Calculated properties

At the r²SCAN level, an O atom (bonded to 2 Ga and 1 Zn; 2.83 Å from the defect) at an O vacancy holding one H (charge -1; as H on metal; the missing O was bonded to 2 Ga and 1 Zn; nearest metals Ga at 1.8 Å, Ga at 1.9 Å, Zn at 2.4 Å, Zn at 3.1 Å and Zn at 3.3 Å) in low-density non-crystalline InGaZnO<sub>4</sub> (mass density 5.24 g/cm³) (remark: not checked against measurements; a learned potential made the glass; metals trap two of the electrons, and in HSE06 such forms are almost never as stable as charge +1; without the cell's charged background, about 0.2 eV higher per unit of positive charge; with the core hole its sign may differ) shows an initial-state O 1s core-level shift (CLS) from the mean O binding energy in the defect-free film of 0.05 eV and an initial-state ΔBE(O 1s) vs. the same atom without the defect of 0.19 eV.